First-principles data

r²SCAN gives β-Ga2O3 (C2/m) containing Si_Ga defects at 6.3×10²⁰ cm⁻³ (1.67% of all Ga sites) (periodic supercell, dopant charge state q = 0, site next to 4 O, undoped r2SCAN cell parameters, SOC not included) (remark: the same calculation in HSE06 missed its lab check) a m*_opt along a (rigid-band model of the undoped host at the same electron density) of 0.398 mₑ, a b-axis optical effective mass of the pure host with the Fermi level rigidly shifted to give the same electron density of 0.391 mₑ and a m_opt along c* of the pristine host under rigid-band electron doping to the same carrier concentration of 0.382 mₑ.
GGA-PBEsol predicts that a rutile-type TiO2–GeO2 superlattice with (110) interfaces (1 and 1 cation planes in turn, stress-free, space group Pmm2, the ideal rutile cell's axes a ≤ b, single domain at 0 K and fixed strain) (remark: the same calculation in r2SCAN+rVV10 missed its lab check; functionals disagree on whether it's polar; the cell is polar, so this may be a frozen ferroelectric's response; undoped rutile TiO2 comes out much too soft) has an average total (electronic + ionic) dielectric constant of 66.1, a static dielectric constant perpendicular to the layers of 30.7, a static relative permittivity along the a axis of 42.4, a static permittivity ε_b of 42.4 and an ε_c(0) of 113.